Formula  Symmetry  Method  Result
sulvanite-type Cu3TaS4  P-43m  r2SCAN  Cu-projected mean phonon frequency 127 cm-1; Ta-projected mean phonon frequency 165 cm-1; S-projected mean phonon frequency 274 cm-1
DyBi<sub>2</sub>O<sub>4</sub>I  P4/mmm  r2SCAN  Dy-projected mean phonon frequency 125 cm-1; Bi-projected mean phonon frequency 112 cm-1; O-projected mean phonon frequency 384 cm-1; I-projected mean phonon frequency 73 cm-1
Ba<sub>2</sub>ZnSb<sub>2</sub>  Cmc2<sub>1</sub>  r2SCAN+rVV10  Ba-projected mean phonon frequency 84 cm-1; Zn-projected mean phonon frequency 102 cm-1; Sb-projected mean phonon frequency 100 cm-1
Y<sub>2</sub>WO<sub>6</sub>  P4<sub>2</sub>/mnm  r2SCAN  Y-projected mean phonon frequency 181 cm-1; W-projected mean phonon frequency 188 cm-1; O-projected mean phonon frequency 428 cm-1
Rb<sub>2</sub>CuCl<sub>3</sub>  Pnma  r2SCAN+rVV10  Rb-projected mean phonon frequency 80 cm-1; Cu-projected mean phonon frequency 91 cm-1; Cl-projected mean phonon frequency 150 cm-1
CdAlAsSe  R3m  r2SCAN+rVV10  Cd-projected mean phonon frequency 103 cm-1; Al-projected mean phonon frequency 293 cm-1; As-projected mean phonon frequency 171 cm-1; Se-projected mean phonon frequency 156 cm-1
SrAgF<sub>4</sub>  C2/m  r2SCAN  Ag-projected mean phonon frequency 142 cm-1; Sr-projected mean phonon frequency 144 cm-1; F-projected mean phonon frequency 258 cm-1
Ba<sub>2</sub>GaSbS<sub>5</sub>  Pnma  r2SCAN+rVV10  Ba-projected mean phonon frequency 82 cm-1; Ga-projected mean phonon frequency 191 cm-1; Sb-projected mean phonon frequency 117 cm-1; S-projected mean phonon frequency 217 cm-1
La<sub>4</sub>O<sub>4</sub>S<sub>3</sub>  Amm2  r2SCAN  La-projected mean phonon frequency 138 cm-1; O-projected mean phonon frequency 364 cm-1; S-projected mean phonon frequency 204 cm-1
AlSe  P6<sub>3</sub>mc  r2SCAN+rVV10  Al-projected mean phonon frequency 291 cm-1; Se-projected mean phonon frequency 144 cm-1
CuSi<sub>2</sub>P<sub>3</sub>  Imm2  r2SCAN  DOS-weighted average phonon frequency ω<sub>av</sub> 303 cm-1; Debye temperature from the first moment of the phonon density of states 581 K; maximum phonon gap 32 cm-1; zero-point energy 56.3 meV atom⁻¹; c<sub>V</sub>(298 K) 0.578 kJ/(kg K)
zinc blende AlN  -  r2SCAN  Al-projected mean phonon frequency 439 cm-1; N-projected mean phonon frequency 626 cm-1
MgS<sub>2</sub>O<sub>6</sub>F<sub>2</sub>  P-3  r2SCAN+rVV10  Mg-projected mean phonon frequency 319 cm-1; S-projected mean phonon frequency 701 cm-1; O-projected mean phonon frequency 534 cm-1; F-projected mean phonon frequency 364 cm-1
MnSnTe<sub>2</sub>  R-3m  r2SCAN+rVV10  Mn-projected mean phonon frequency 116 cm-1; Sn-projected mean phonon frequency 79 cm-1; Te-projected mean phonon frequency 86 cm-1
Ag<sub>2</sub>SeO<sub>4</sub>  I-42m  r2SCAN  Ag-projected mean phonon frequency 82 cm-1; Se-projected mean phonon frequency 315 cm-1; O-projected mean phonon frequency 411 cm-1
BiMnO(AsO<sub>4</sub>)  P-1  r2SCAN+U  Bi-projected mean phonon frequency 108 cm-1; Mn-projected mean phonon frequency 187 cm-1; As-projected mean phonon frequency 325 cm-1; O-projected mean phonon frequency 431 cm-1
SnGe<sub>3</sub>S<sub>4</sub>  Pm  r2SCAN+rVV10  Sn-projected mean phonon frequency 97 cm-1; Ge-projected mean phonon frequency 132 cm-1; S-projected mean phonon frequency 221 cm-1
Zn<sub>2</sub>TeSe  I-42d  r2SCAN+rVV10  Zn-projected mean phonon frequency 144 cm-1; Te-projected mean phonon frequency 121 cm-1; Se-projected mean phonon frequency 159 cm-1
La<sub>2</sub>MoSiO<sub>8</sub>  P2<sub>1</sub>/c  r2SCAN  La-projected mean phonon frequency 129 cm-1; Mo-projected mean phonon frequency 285 cm-1; Si-projected mean phonon frequency 573 cm-1; O-projected mean phonon frequency 442 cm-1
K2NiF4-type K<sub>2</sub>FeF<sub>4</sub>  -  r2SCAN+U  K-projected mean phonon frequency 123 cm-1; Fe-projected mean phonon frequency 231 cm-1; F-projected mean phonon frequency 226 cm-1
BaAg<sub>2</sub>GeTe<sub>3</sub>Se  P1  r2SCAN+rVV10  Ag-projected mean phonon frequency 68 cm-1; Ba-projected mean phonon frequency 74 cm-1; Ge-projected mean phonon frequency 187 cm-1; Te-projected mean phonon frequency 98 cm-1; Se-projected mean phonon frequency 127 cm-1
nickel fluosilicate  R-3  r2SCAN+U  Ni-projected mean phonon frequency 230 cm-1; Si-projected mean phonon frequency 566 cm-1; F-projected mean phonon frequency 375 cm-1
AsTe  P-1  r2SCAN+rVV10  As-projected mean phonon frequency 152 cm-1; Te-projected mean phonon frequency 90 cm-1
RbLuSe<sub>2</sub>  R-3m  r2SCAN+rVV10  Rb-projected mean phonon frequency 84 cm-1; Lu-projected mean phonon frequency 99 cm-1; Se-projected mean phonon frequency 138 cm-1